Formula	Symmetry	Theory	ΔE_f [eV per atom]
monoclinic Au6Sb3SeTe2	Cm	mBEEF	-0.1